formula; system; method; remark; result
surface step CH3NCH* + O* → CH3NC* + OH* on the (0001) face of ruthenium; -; r2SCAN+rVV10//rev-vdW-DF2; the same calculation in rev-vdW-DF2 missed its lab check; activation energy relative to the separately adsorbed reactants 2.03 eV
isolated neutral As–Re atom pair; lowest-lying state found, central collision (b = 0), energy in the centre-of-mass frame; scalar-relativistic ωB97M-V; not checked against measurements; "minimum interatomic separation R_min in a collision at 1000 eV 0.671 Å; minimum interatomic separation R_min in a collision at 3000 eV 0.4965 Å"
α-cristobalite SiO2(101) with 4.9 single silanols per nm²; "band of the Si-O stretch of OH bonded to Si (mixed with the bend of OH bonded to Si; motion of the slab's own bonds; 4 modes per cell) at the reacting site before the step O-H* + InMe3 → O-InMe2* + CH4, 1.6 nm² cell"; rev-vdW-DF2; not checked against measurements; IR band intensity per simulation cell (electric field along the surface normal) 320 km/mol
amorphous Si3N4 with 4.3 NH2 and 4.3 NH per nm²; reaction N-H* + BCl3 → N-BCl2* + HCl, 1.16 nm² cell; HSE06-D3(BJ)//r2SCAN+rVV10; "r2SCAN+rVV10 missed its lab check on barriers; its edge-sharing tetrahedra may be unusually reactive; one patch of a glass that a learned potential made; the slab has a lower form"; transition-state level, with the zero of energy at the separated reactants -1.43 eV
CH3NCH2* dissociation to CH2NCH2* + H* on the CoAl(110) surface exposing both Al and Co; -; RPBE//rev-vdW-DF2; -; "ETS − EIS, with the adsorbed reactant as initial state 0.83 eV; ETS relative to the gas-phase reactant -0.12 eV"
amorphous In-Ga-Zn oxide (In:Ga:Zn = 2:2:1); "In atom (bonded to 6 O; 2.71 Å from the defect) at interstitial H (charge -1; as H on metal; nearest metals Ga at 1.8 Å, In at 2.0 Å, In at 2.7 Å, In at 3.0 Å and Ga at 3.0 Å)"; r²SCAN; "not checked against measurements; a learned potential made the glass; usually not the lowest form at this charge; without the cell's charged background, about 0.2 eV higher per unit of positive charge; with the core hole its sign may differ"; "initial-state In 1s core-level shift (CLS) from the mean In binding energy in the defect-free film 0.10 eV; initial-state ΔBE(In 1s) vs. the same atom without the defect 0.11 eV"
gas-phase reaction [Sc(SiMe3)3]2 → 2 Sc(SiMe3)3; -; PBE0-D3(BJ); not checked against measurements; "ΔH_diss(298 K) 379.7 kJ mol⁻¹; reaction entropy change at 298 K, 1 bar 301 J/(mol K)"
initially clean amorphous InGaZnO4 with 0.9 O atoms per nm² each replaced by 2 Br; 1.16 nm^2 surface supercell; r2SCAN+rVV10; one patch of a glass that a learned potential made; "valence band edge of the top half of the slab, referenced to the vacuum level -7.23 eV; local LUMO energy in the slab's upper half (vacuum level as zero) -5.37 eV"